* InMn8 [I4/mmm, #139]: WC density of states within about 0.4 eV of the Fermi level 1.242 states/eV per atom
* 2H-S2Ta [P63/mmc, #194], Cd-on-Ta substitution, 1 in 8: rev-vdW-DF2 (remark: doubtful: the cells may differ in a second way, such as a distortion that only some of them made, so their differences needn't come from the stated change) density of states within about 0.4 eV of the Fermi level 0.568 states/eV per atom
* WTiMo2Se8 [Imm2]: SG4 density of states within about 0.4 eV of the Fermi level 0.345 states/eV per atom
* AlCoIrTa [P4mm, #99], neutral Co on the Ta site, 32-atom cell: AM05 density of states within about 0.4 eV of the Fermi level 0.639 states/eV per atom
* Re2Si16Ta9 [P1, #1], close pair: r²SCAN density of states within about 0.4 eV of the Fermi level 0.322 states/eV per atom, interaction energy of the pair (negative for attraction) -1.359 eV
* CaGa2La2Ni4 [C2/m, #12], Mn-on-Ni substitution (4-fold site), 1 in 12: r2SCAN+rVV10 density of states within about 0.4 eV of the Fermi level 0.625 states/eV per atom, spin polarisation near the Fermi level -2.76 %, net spin moment of the cell 3.322 μB, largest spin moment on one atom 3.730 μB
* AuTlSb [Pna21], neutral Au vacancy (site 2 of 2), 24-atom cell: r²SCAN density of states within about 0.4 eV of the Fermi level 0.328 states/eV per atom
* Al6NbNi3Ta2 [Cm, #8], neutral missing Ta atom (next to 7 Al, 5 Ni and 2 Ta), 36-atom cell: vdW-DF2 density of states within about 0.4 eV of the Fermi level 0.645 states/eV per atom
* C2N4Nb3Zr3 [P4mm, #99], Ta-on-Nb substitution (site 1 of 3), 1 in 12: HSE density of states within about 0.4 eV of the Fermi level 0.289 states/eV per atom
* AlPt6Sc [P4/mmm, #123], neutral Pt on the Al site, 32-atom cell: rev-vdW-DF2 density of states within about 0.4 eV of the Fermi level 0.743 states/eV per atom
* In2Pd9Y [P4/mmm, #123], neutral missing Pd atom (site 2 of 4), 24-atom cell: TM density of states within about 0.4 eV of the Fermi level 0.644 states/eV per atom
* SnZr4 [Imma, #74], Y-on-Zr substitution (11-fold site), 12.5% Y: LDA (VWN) density of states within about 0.4 eV of the Fermi level 1.184 states/eV per atom
* Cl4ORuTl, 2D form: LDA density of states within about 0.4 eV of the Fermi level 0.475 states/eV per atom
* MgTiAuAg [F-43m], Li substituting for Ag, 1 in 8: GGA-PBEsol density of states within about 0.4 eV of the Fermi level 0.605 states/eV per atom
* Mg2Rh [I4/mmm, #139]: r²SCAN density of states within about 0.4 eV of the Fermi level 0.325 states/eV per atom
* Ta2GaC MAX phase [P63/mmc]: rev-vdW-DF2 density of states within about 0.4 eV of the Fermi level 0.365 states/eV per atom